Crystal, Space group, Theory, Remark, top zone-centre optical mode [1/cm]
PbSi7, Cmm2, PBEsol, without LO-TO splitting, 502